First-principles data

cubic Ti3Sn [Pm-3m, #221], Cr incorporated on the Sn sublattice, on 1 of 8 sublattice sites by N12 → substitution energy 1.89 eV
CdCN2 [R-3m], Al substituting for C, 1 in 16 by HSE06 (remark: doubtful: it includes the strain energy of another functional's geometry) → substitution energy 3.39 eV
rhombohedral Ba2LaTaO6 [R-3, #148], N incorporated on the O sublattice, on 1 of 18 sublattice sites by HSE06 → substitution energy 5.42 eV
rhombohedral Te4O9 [R-3, #148], Hf incorporated on the Te sublattice (6-fold site), on 1 of 16 sublattice sites by r²SCAN+rVV10 (remark: doubtful) → substitution energy -4.67 eV